DFT results

Q: What does HSE give for LaGa3Al2 in P-3m1 (remark: doubtful: it includes the strain energy of another functional's geometry)?
A: The enthalpy of formation is -0.42 eV per atom.

Q: What does r2SCAN+D3(BJ) give for BaTa2O6 in C2/m (remark: doubtful: it includes the strain energy of another functional's geometry)?
A: The enthalpy of formation is -3.23 eV per atom.

Q: What does TM give for RbLiMgSe2 in I-4m2?
A: The enthalpy of formation is -1.34 eV per atom.

Q: What does HSE give for BaPb2SrO4 in Cmmm?
A: The enthalpy of formation is -1.75 eV per atom.

Task: estimate the LDA result for KCu2NbS4 in Ama2 (remark: doubtful: it includes the strain energy of another functional's geometry).
Answer: enthalpy of formation -0.90 eV per atom

Q: What does r2SCAN+SOC give for RhPt5 in C2/m (remark: doubtful: it includes the strain energy of another functional's geometry)?
A: The enthalpy of formation is 0.00 eV per atom.

Q: What does r2SCAN+SOC give for Y4CS2 in Cmmm?
A: The enthalpy of formation is -1.57 eV per atom.

Q: What does r²SCAN give for YAgSe2 in C2/m?
A: The enthalpy of formation is -1.43 eV per atom.

Q: What does r²SCAN give for Rb3Al2GaBi3H3 in R3?
A: The enthalpy of formation is -0.36 eV per atom.

Task: estimate the r²SCAN result for Ti7Ir in Pm-3.
Answer: enthalpy of formation -0.19 eV per atom

Task: estimate the r²SCAN result for Ti3C2 in R-3c.
Answer: enthalpy of formation -0.82 eV per atom

Task: estimate the optPBE-vdW result for Ti2VGe2Si4 in C222.
Answer: enthalpy of formation -0.34 eV per atom

Task: estimate the GGA-PBEsol result for Mg4PtCu in I422.
Answer: enthalpy of formation -0.39 eV per atom

Q: What does LDA give for La2Pd3NiAl2 in P3m1 (remark: doubtful: it includes the strain energy of another functional's geometry)?
A: The enthalpy of formation is -0.74 eV per atom.

Task: estimate the r²SCAN result for Sc3WRu4 in P4/mmm.
Answer: enthalpy of formation -0.48 eV per atom

Q: What does MACE-MPA-0 (machine-learned potential) give for Al3In3SbAs5 in Cm?
A: The enthalpy of formation is -0.14 eV per atom.